DFT results

Within DFT-r2SCAN, thiospinel Rh₂NiS₄ is found to have an average volume per atom of 16 Å³/atom.
Ta2WTe6 [C2/m] was studied in r2SCAN+D3(BJ), where its average volume per atom equals 26 Å³/atom.
indium silver bismuth antimonide (In₂Ag₄BiSb) [Amm2, #38] was studied in DFT-r2SCAN, where its average volume per atom equals 23 Å³/atom.
Within DFT-r2SCAN, strontium niobium oxide (Sr₂NbO₄) [I4/mmm, #139] is found to have an average volume per atom of 15 Å³/atom.